{"compound": "gas-phase dissociative electron attachment e⁻ + NiF(dmap) → NiF⁻ + dmap", "system": "dmap: 1-dimethylamino-2-propoxo", "method": "PBE0-D3(BJ)//ωB97X-D3(BJ)", "remark": "not checked against measurements; a ground state's spin is unsure", "thermochemical threshold at 0 K [eV]": 3.02}
{"compound": "gaseous Fe(CO)4(NH3)", "system": "name: amminetetracarbonyliron", "method": "B2GP-PLYP-D3(BJ)//ωB97X-D3(BJ)", "remark": "not checked against measurements; the double hybrid and the other functionals disagree; spin-contaminated", "adiabatic electron affinity (optimised anion fragmented but still loosely held together) [eV]": -0.07}
{"compound": "Co/h-BN free-standing monolayer with a pentagon-heptagon grain boundary, tilt angle 21.8°, homoelemental N-N bonds (one Co atom)", "method": "HSE06+rVV10 on r2SCAN+rVV10 geometries", "remark": "the same calculation in r2SCAN+rVV10 missed its lab check; the highest hop lies on one face, not in the crossing", "transition-state energy relative to the isolated atom, for passage through the sheet [eV]": 1.14, "transition-state energy for passing through the sheet, relative to an adatom on the pristine sheet [eV]": 1.40}
{"compound": "wurtzite GaN", "space_group": "P63mc", "system": "Tc on Ga's site, net spin 2 μB at charge +2 and 1 μB at charge +1", "method": "DFT (r2SCAN)", "remark": "this method missed its lab check", "(2+/+) thermodynamic transition level above the valence band edge [eV]": 1.19, "(2+/+) thermodynamic transition level below the conduction band edge [eV]": 1.18}
{"compound": "reaction Ir(Cp)* + O* → Ir(cyclo[CCHCHCHCH])* + OH* on Ir(211)", "method": "harmonic transition-state theory on rev-vdW-DF2", "remark": "this method missed its lab check on barriers", "log10 of the forward rate coefficient in s⁻¹ per surface site at 200 °C, for unit coverages of the reactants": 1.6, "log10 of the forward rate coefficient in s⁻¹ per surface site at 300 °C, for unit coverages of the reactants": 3.6, "log10 of the forward rate coefficient in s⁻¹ per surface site at 400 °C, for unit coverages of the reactants": 5.0, "log10 k_b (s⁻¹ per site, unit coverages) at 300 °C": 4.4}
{"compound": "BF3 on Mo(111)", "method": "rev-vdW-DF2", "remark": "this method missed its lab check on binding energies", "G_ads (harmonic), 10 Pa, 200 °C [eV]": 0.01, "G_ads (harmonic), 10 Pa, 300 °C [eV]": 0.25, "G_ads (harmonic), 10 Pa, 400 °C [eV]": 0.49}
{"compound": "(0001) surface of LaF3", "system": "reaction La(CH3)3* → La vacancy + La(CH3)3(g) at a top La atom (originally bonded to 9 F), 1.33 nm² cell", "method": "rev-vdW-DF2//r2SCAN+rVV10", "remark": "not checked against measurements", "etch product desorption energy [eV]": 4.44}
{"compound": "C2H2* dissociation to 2 CH* on the Co/Si termination of CoSi(100)", "method": "rev-vdW-DF2", "remark": "not checked against measurements", "energy change of the surface reaction, each species adsorbed on its own [eV]": 0.08}
{"compound": "amorphous SiOCN network in which 11% of the atoms are hydrogen (simulation cell Si40O40N18C10H14)", "system": "reaction Si-O + NH3 → Si-NH2 + H-O of one molecule with one Si-O bond, at one 1.64 Å bond picked as typical, with the attacked Si bonded to 4 O, and the leaving O to 2 Si at an angle of 114° to the bond", "method": "transition-state theory on r2SCAN+rVV10", "remark": "not checked against measurements; the glass is a bond-switching model; the search may have missed a lower form; no tunnelling or back reaction", "log10 of the pre-exponential factor in s⁻¹ at 25 °C, including the zero-point contribution": 15.6, "lg k at 400 °C (rate constant k in s⁻¹, reactant molecule already beside the bond)": -2.5, "log10 of the reaction rate per bond in s⁻¹ at 400 °C, in equilibrium with the gas at 1 bar": -9.2, "log10 of the pre-exponential factor in s⁻¹ at 400 °C, including the zero-point contribution": 14.2, "lg k at 900 °C (rate constant k in s⁻¹, reactant molecule already beside the bond)": 4.2, "log10 of the reaction rate per bond in s⁻¹ at 900 °C, in equilibrium with the gas at 1 bar": -3.1}
{"compound": "addition WOCl4(g) + CH3OH(g) → W(CH3O)(OH)Cl4(g)", "method": "ωB97X-D3(BJ)", "q(W) (Hirshfeld, product) [e]": 0.68}
{"compound": "Be–Co pair (neutral atoms, isolated)", "system": "lowest electronic state found, classical scattering by the repulsive part of the potential, Be striking Co at rest, by laboratory energy", "method": "scalar-relativistic r2SCAN", "remark": "not checked against measurements", "nuclear stopping cross section at 115 eV [eV Å²]": 42.5, "nuclear stopping cross section at 346 eV [eV Å²]": 69.5, "nuclear stopping cross section at 1153 eV [eV Å²]": 97.9, "nuclear stopping cross section at 3459 eV [eV Å²]": 117}
{"compound": "the reaction SiFCH3* → SiCH3* + F* on W(110)", "method": "harmonic transition-state theory on RPBE//rev-vdW-DF2", "log10 of the forward rate constant in s⁻¹ at 200 °C": 12.1, "log10 of the forward rate constant in s⁻¹ at 300 °C": 12.2, "log10 of the forward rate constant in s⁻¹ at 400 °C": 12.2, "log10 k_b (s⁻¹ per site, unit coverages) at 300 °C": 7.4}
{"compound": "(0001)-oriented β-Si3N4 with 6.0 NH2 and 6.0 NH surface species per nm²", "system": "band of the N-C stretch of CH2 bonded to C and N (mixed with the N-C stretch of CH3 bonded to N; rock of CH3 bonded to C; 2 modes per cell) at the reacting site after the step N-H* + Hf(NEtMe)4 → N-Hf(NEtMe)3* + HNEtMe, 1.5 nm² cell", "method": "DFT (PBEsol)", "remark": "such values missed their lab check in r2SCAN+rVV10; the product may have lower forms", "harmonic vibrational frequency (intensity-weighted average) [cm^-1]": 1150}
{"compound": "gas-phase DEA channel CF3OCH3 + e⁻ → CF3O + CH3⁻", "system": "parent molecule: methyl trifluoromethyl ether", "method": "B2GP-PLYP-D3(BJ)//ωB97X-D3(BJ)", "remark": "not checked against measurements", "thermochemical threshold at 0 K [eV]": 4.09}
{"compound": "Si(100) 2×1 with both atoms of every dimer bearing one H", "system": "etch step (*Si)2(*SiH)GeF + HF(g) → (*Si)(*SiH)GeF2 + *SiH (HF breaking the Ge-Si back bond; Ge in place of the reacting Si atom), 1.18 nm² cell", "method": "transition-state theory on rev-vdW-DF2//r2SCAN+rVV10", "remark": "r2SCAN+rVV10 missed its lab check on barriers", "log10 of the rate per empty site in s⁻¹ for gas-phase reactant at 1 Torr crossing the barrier at 25 °C": -16.9, "log10 of the rate per empty site in s⁻¹ for gas-phase reactant at 1 Torr crossing the barrier at 250 °C": -8.3, "log10 of the rate per empty site in s⁻¹ for gas-phase reactant at 1 Torr crossing the barrier at 600 °C": -3.7, "log10 k (k in s⁻¹) at 25 °C, starting from the adsorbed state": -15.0, "log10 k (k in s⁻¹) at 250 °C, starting from the adsorbed state": -3.1, "log10 k (k in s⁻¹) at 600 °C, starting from the adsorbed state": 3.2}
{"compound": "the reaction Ta(N(CH3)2)4(NH2)* → Ta(HN(CH3)2)(N(CH3)2)3(NH)* on N-terminated ε-TaN(10-11)", "method": "RPBE//rev-vdW-DF2", "activation energy from the adsorbed reactant [eV]": 0.98}